Calculated properties

crystal, symmetry, functional, lowest zone-center optical phonon frequency (negative if imaginary) [cm^-1]
MgAl3O, Pm-3m, PBEsol, -299.1